compound & symmetry & case & method & remark & result \\
\hline
TiSi2 & Fddd & (010) surface, outer planes as cut: Ti/Si/Si/Ti at depths of 0.0/0.7/1.4/2.1 Å, axes: 4.8 × 8.3 × 8.5 Å & rev-vdW-DF2 & not checked against measurements & surface energy (at mid-range chemical potentials) 2.71 J/m2; surface energy (Si-poor limit) 2.67 J/m2; surface energy (Si-rich limit) 2.74 J/m2 \\
layered hexagonal (held flat) AlN with Mg on 4.17% of the cation sites and V on 2.08% of the cation sites & - & stress-free, one quasi-random Al45Mg2VN48 cell & r2SCAN+rVV10 & - & effective coordination number of N 4.7; mean bond length of N 1.948 Å \\
reaction Rh(EtCp)(cod)(g) + 81/2 O3(g) → Rh(s) + 15 CO2(g) + 81/2 O2(g) + 21/2 H2O(g) & - & cod: 1,5-cyclooctadiene & rev-vdW-DF2 & this method missed its lab check, putting depositions too far uphill & electronic reaction energy -136.64 eV; reaction free energy with each gas at 1 bar (200 °C) -153.20 eV; reaction free energy with each gas at 1 bar (300 °C) -156.80 eV; reaction free energy with each gas at 1 bar (400 °C) -160.30 eV \\
hcp Ru(0001)/CsCl-type NiAl(110) interface & - & listed from the bottom up, matched at 11:6 surface cells, strained by up to 1.7%, close-packed rows parallel & GGA-PBEsol & the same calculation in r2SCAN missed its lab check; an idealized interface & work of adhesion (between the lower Ru and the upper NiAl) 4.31 J/m² \\
the reaction Ta(N(CH3)2)5(NH)* → Ta(N(CH3)2)5* + NH* on N-terminated ε-TaN(10-11) & - & - & rev-vdW-DF2 & this method puts whole depositions too far uphill & reaction energy (each species adsorbed separately) -0.66 eV \\
gaseous BeH2 & - & - & PBE0-D3(BJ) & - & Be-H distance (centre to ligand) 1.338 Å; intrinsic atomic orbital charge on the central Be 1.21 e; Bader charge on the central Be 1.69 e \\
zinc-blende GaSb & F-43m & H on Sb's site & HSE & a charge may not be stable; a further charge may be stable & highest stable charge 2 e \\
α-cristobalite SiO₂(101) with 4.9 Q³ silanols per nm² & - & reaction O-H* + MoOCl4 → O-MoOCl3* + HCl, 1.63 nm² cell, gas at 10 Pa & transition-state theory on ωB97M-V//r2SCAN+rVV10 & r2SCAN+rVV10 missed its lab check on sticking probabilities; a lower path may exist & log10 of the net rate per site in s⁻¹, ignoring competing reactions (150 °C) 0.7; log10 of the net rate per site in s⁻¹, ignoring competing reactions (250 °C) 0.5; log10 of the net rate per site in s⁻¹, ignoring competing reactions (350 °C) 0.3; log10 of the net rate per site in s⁻¹, ignoring competing reactions (450 °C) 0.3 \\
Al₂O₃ & R3̄c, no. 167 & corundum-type structure, in biaxial tension in (11-20), equal strains in the plane, free along its normal & GGA-PBEsol & - & mean in-plane true stress (at 0.8% biaxial strain) 3.90 GPa; mean in-plane true stress (at 2% biaxial strain) 9.30 GPa; mean in-plane true stress (at 4% biaxial strain) 17.0 GPa; mean in-plane true stress (at 6% biaxial strain) 23.2 GPa; mean in-plane true stress (at 8% biaxial strain) 27.9 GPa \\
O at an interstitial site in a-InGaZnO₄ & - & at a site where it rests at charge 0 as a peroxide ion, with O bonded to Ga at 1.88 Å, Zn at 1.98 Å, and O bonded to Zn at 2.02 Å, In at 2.45 Å & HISS & a learned potential made the glass; not checked against measurements, and a related check on crystals missed; a single hole may be bound too weakly; one site in one model; includes a lasting rearrangement of the glass & effective correlation energy U -0.41 eV \\
MgO & Fm-3m & in shear on (001) along [110], other stresses relaxed & r²SCAN & - & shortest Mg-O distance (among the unstrained crystal's neighbours, at the highest stress) 2.05 Å; longest Mg-O distance (among the unstrained crystal's neighbours, at the highest stress) 2.30 Å \\
Ni substituting for Si at the metastable form of the coincidence interface of Si-terminated NiSi2(111) with N-terminated TiN(111) & - & one antisite atom per 0.88 nm², matched at 7:12 surface cells, rotated by 10.9°, TiN strained by -2.8% and -2.8% & GGA-PBEsol & not checked against measurements; an idealized interface, with no sites tried inside the TiN; the clean interface may be only metastable & segregation energy from a substitutional site in bulk NiSi2 (negative if bound) (most stable site) 0.51 eV \\
short-circuited Pd/PbTiO₃/Pd heterostructure (tetragonal P4mm film, all layers (001)-oriented) & - & 16 cation planes thick, ending in TiO2 below and PbO above, fcc Pd strained to fit the film, abrupt single-domain model, polarized toward the top interface & PBEsol on r2SCAN+rVV10 geometries & not checked against measurements & out-of-plane electric field in the film (negative if it opposes the polarization) -1.4 MV/cm \\
3C-SiC & F-43m & Cr on Si's site, charge +2, no free-carrier scattering, 1e20 defects/cm³ & PBEsol (partly with r2SCAN force constants) + T-matrix and Boltzmann transport & the same calculation in r2SCAN missed its lab check on dopants that give free carriers; the defect's scattering is probably a little low; from a small supercell, whose images affect the defect strongly & mean phonon-defect scattering rate from the force-constant change alone (2 THz) 0.16 ns⁻¹; mean phonon-defect scattering rate from the force-constant change alone (3 THz) 0.84 ns⁻¹; mean phonon-defect scattering rate from the force-constant change alone (4 THz) 2.7 ns⁻¹; mean phonon-defect scattering rate from the force-constant change alone (6 THz) 12 ns⁻¹; mean phonon-defect scattering rate from the force-constant change alone (8 THz) 34 ns⁻¹; mean phonon-defect scattering rate from the force-constant change alone (12 THz) 71 ns⁻¹ \\
NH₃/GaN(101̄0) adsorption system with a bare substrate & - & coverage 1.01 per nm², intact & r2SCAN+rVV10 & - & net Bader charge on the adsorbate 0.10 e; vacuum level shift on adsorption -0.92 eV \\
the gas-phase dissociation GaH(NH3) → GaH + NH3 & - & - & B2GP-PLYP-D3(BJ)//ωB97X-D3(BJ) & not checked against measurements & bond dissociation energy at 0 K 0.39 eV \\
IrO(CH₂CHCHCH₂)* dissociation to Ir(CH₂CHCHCH₂)* + O* at the (211) surface of iridium & - & - & RPBE//rev-vdW-DF2 & the barrier may be far too high, as the path may not begin at the reactant's lowest pose & activation barrier from the adsorbed reactant 0.73 eV \\
CO⁺ + Fe(CO)₃ + 2e⁻ fragmentation channel of gas-phase Fe(CO)₄ under electron impact & - & - & r2SCAN-D4//ωB97X-D3(BJ) & not checked against measurements; a ground state's spin is unsure & thermochemical threshold energy at 0 K 15.51 eV \\
H–I bond scission of HI* to H* + I* over the Si termination of TaSi₂(101̄2) & - & - & rev-vdW-DF2 & - & I-H distance in the transition state (breaking bond) 1.77 Å; magnitude of the transition state's imaginary frequency (rigid slab) 31 cm-1; net Bader charge on the adsorbate in the transition state -0.22 e; zero-point correction to the forward barrier -0.02 eV \\
HfZrO4 & P-1 & Ti on Hf's site, an ordered alloy & r2SCAN with HSE06 band edges & such peaks were too low in GaN; this method missed its lab check on levels & emission peak if radiative (hole capture at charge -1) 3.12 eV \\
Ga_Mo defect 0.7 Å below the Mo(111) surface & - & - & RPBE on rescaled rev-vdW-DF2 geometries & the same calculation in rev-vdW-DF2 missed its lab check on pure metals & substitution energy (Ga taken from gaseous GaH3 minus 3/2 H2, Mo returned to solid Mo) -1.88 eV; segregation energy (from the like site 5.2 Å deep, negative if this site is favored) -1.09 eV \\
InP & F4̄3m, no. 216 & substitutional Ge solute on the P site at a coherent (111) twin boundary, a rotation twin, charge -1 & PBEsol on rescaled r2SCAN geometries (VASP) & not checked against measurements; uncertain by about 0.005 eV from the potential step across the fault & segregation energy (on the site nearest the fault plane, negative if bound, from the side of the polar fault on which the guest's energy is lower) 0.021 eV; segregation energy (on the lowest site near the fault, negative if bound, from the side of the polar fault on which the guest's energy is lower) 0.009 eV \\
reaction Sc(Me-amd)* + H* → Sc* + HMe-amd* on Al/Sc-terminated Al3Sc(111) & - & HMe-amd: N,N'-dimethylacetamidine, Me-amd: N,N'-dimethylacetamidinate & harmonic transition-state theory on r2SCAN+rVV10//rev-vdW-DF2 & the same calculation in rev-vdW-DF2 missed its lab check on barriers; the saddle is only one stage's, and another may be higher; the barrier may be too low, as DFT didn't follow the whole path; DFT didn't follow the whole path & log10 of the forward rate constant in s⁻¹ (200 °C, per site at unit coverages) -18.0; log10 of the forward rate constant in s⁻¹ (300 °C, per site at unit coverages) -12.9; log10 of the forward rate constant in s⁻¹ (400 °C, per site at unit coverages) -9.3; log10 of the backward rate constant in s⁻¹ (300 °C, per site at unit coverages) 5.6 \\
HfO₂:Be (3.12 cat%) in the monoclinic P21/c phase with compensating V_O on 1.56% of sites & - & stress-free, one quasi-random Hf31BeO63 cell & r²SCAN & not checked against measurements & energy relative to the polar Pca21 phase -65.1 meV per formula unit \\